Computed values

- Li2AgSn [F-43m]: DFT (r2SCAN) (remark: not checked against measurements) Sn p contribution to the projected density of states at the Fermi level 72 %